First-principles data

Within r2SCAN+U, BaPuCl<sub>5</sub> (C2/c) is found to have an abs(m<sub>spin</sub>) on Pu (SOC) of 4.54 Bohr magnetons and a total spin moment M<sub>spin</sub> with spin–orbit coupling (SOC) of 4.86 μB per formula unit. CmIr2 (Fd-3m) was studied in DFT-r2SCAN, where its size of the spin moment μ<sub>S</sub> per curium atom with spin-orbit interaction included equals 6.69 Bohr magnetons and its total spin moment M<sub>spin</sub> with spin–orbit coupling (SOC) equals 6.76 μB per formula unit. RbNa<sub>2</sub>NpI<sub>6</sub> (R3) was studied in r2SCAN+U, where its abs(m<sub>spin</sub>) on Np (SOC) equals 3.75 Bohr magnetons and its total spin moment M<sub>spin</sub> with spin–orbit coupling (SOC) equals 3.89 μB per formula unit. Sr<sub>2</sub>MnTaO<sub>6</sub> (P2<sub>1</sub>/c) was studied in r2SCAN+U, where its abs(m<sub>spin</sub>) on Mn (SOC) equals 3.31 Bohr magnetons. Ni<sub>4</sub>PdPt<sub>5</sub> (Pmmm) was studied in DFT-r2SCAN, where its abs(m<sub>spin</sub>) on Ni (SOC) equals 0.96 Bohr magnetons, its abs(m<sub>spin</sub>) on Pd (SOC) equals 0.19 Bohr magnetons, its abs(m<sub>spin</sub>) on Pt (SOC) equals 0.37 Bohr magnetons and its total spin moment M<sub>spin</sub> with spin–orbit coupling (SOC) equals 5.52 μB per formula unit. Pb<sub>3</sub>TcO<sub>6</sub> (Cmc2<sub>1</sub>) was studied in r2SCAN+rVV10, where its abs(m<sub>spin</sub>) on Tc (SOC) equals 0.39 Bohr magnetons. Ta4VFe3 (Pmmm) was studied in DFT-r2SCAN, where its abs(m<sub>spin</sub>) on V (SOC) equals 0.50 Bohr magnetons. RbKReF<sub>6</sub> (P-31c) was studied in DFT-r2SCAN, where its abs(m<sub>spin</sub>) on Re (SOC) equals 1.45 Bohr magnetons and its total spin moment M<sub>spin</sub> with spin–orbit coupling (SOC) equals 2.94 μB per formula unit.